Calculated properties

F* on Mo(110) with 10.7 pre-adsorbed O* per nm², surface cell area 1.12 nm² by rev-vdW-DF2 (remark: the layer has a lower arrangement that the search missed) -> minimum bond length from adsorbed-species fluorine to surface molybdenum 2.12 Å